Calculated properties

Calculations on gaseous In(SiH3) (name: (silyl)indium) with G0W0@ωB97X-D3(BJ)//ωB97X-D3(BJ) (remark: not checked against measurements) yield an electron binding energy of occupied level 2, numbered downward from the highest with degenerate levels taken together of 11.8 eV, an electron binding energy of occupied level 3, numbered downward from the highest with degenerate levels taken together of 12.1 eV, an electron binding energy of occupied level 4, numbered downward from the highest with degenerate levels taken together of 17.0 eV and an electron binding energy of occupied level 5, numbered downward from the highest with degenerate levels taken together of 24.5 eV.
With G0W0@ωB97X-D3(BJ)//ωB97X-D3(BJ), we obtain for gaseous ZnH(vinyl) (name: hydrido(vinyl)zinc) (remark: not checked against measurements) an electron binding energy of occupied level 2, numbered downward from the highest with degenerate levels taken together of 12.0 eV, an electron binding energy of occupied level 3, numbered downward from the highest with degenerate levels taken together of 13.9 eV, an electron binding energy of occupied level 4, numbered downward from the highest with degenerate levels taken together of 15.4 eV, an electron binding energy of occupied level 5, numbered downward from the highest with degenerate levels taken together of 17.1 eV, an electron binding energy of occupied level 6, numbered downward from the highest with degenerate levels taken together of 17.2 eV and an electron binding energy of occupied level 7, numbered downward from the highest with degenerate levels taken together of 18.8 eV.